{"formula": "Hf3TiN4Br4", "sg": "Pm", "xc": "r²SCAN+D3(BJ)", "mean distance from Ti to its 4 nearest neighbours [Å]": 2.029, "mean distance from Hf to its 4 nearest neighbours [Å]": 2.127}